formula, theory, sheet resistance [Ω/sq], active dopant at the surface [10¹⁹ cm⁻³]
"20 nm Si with [P] = 4.6×10²⁰ cm⁻³ on a background of [In] = 1×10¹⁸ cm⁻³ (anneal: 1200 °C, 0.0013 s)", VASP (r2SCAN) with the Fermi model, 246, 28.3
"34 nm Si with [As] = 4×10²⁰ cm⁻³ on a background of [B] = 5×10¹⁸ cm⁻³ (anneal: 1250 °C, 0.01 s, interstitial multiplier 3)", our DFT code (PBEsol), 162, 25.4
"40 nm of Si with 4×10²⁰ cm⁻³ P on 3×10¹⁷ cm⁻³ B, after 0.001 s at 1200 °C", our DFT code (PBEsol), 129, 32.5